Calculated properties

Calculations on the vacancy-vacancy pair (Va_Si–Va_O) in low quartz (silicon(IV) oxide) (charge +1, spin 1/2, about C1 symmetry, nucleus: O with 2 Si at 1.58 to 1.62 Å, 2.39 Å from the atom with the most spin) with HSE06 (remark: this charge is never the stable one) yield a smallest-magnitude principal value of the ¹⁷O hyperfine tensor of 0.17 MHz, an intermediate-magnitude principal value of the ¹⁷O hyperfine tensor of 0.62 MHz, a largest-magnitude principal value of the ¹⁷O hyperfine tensor of -21.9 MHz and a core contribution to the ¹⁷O Fermi contact term of 5.79 MHz.

Calculations on LaNiIn4 (Cmcm, no. 63) (r2SCAN-relaxed structure, a < c < b) with r2SCAN yield an average Fermi velocity of 6.76 ×10⁵ m/s.

With optB88-vdW//rev-vdW-DF2, we obtain for *MoOF3 → *MoOF2 + *F over Mo(321) (remark: the same calculation in rev-vdW-DF2 missed its lab check) an activation energy from the adsorbed reactant of 0.06 eV.

Calculations on a single Pt-for-Si substitution 1.6 Å under the mixed Ni–Si termination of NiSi(010) (indexed with b < a < c) with rev-vdW-DF2 (remark: this method missed its lab check on pure metals; a host atom moved far off its site) yield a substitution energy of Pt for Si relative to bulk Pt and bulk Si of 0.59 eV and an E_segr from a like site at 5.0 Å depth to this site (negative if exothermic) of -0.93 eV.